Simulation summary

- luzonite AlGa3As4: DFT (PBE) ΔH_f -0.4 eV/atom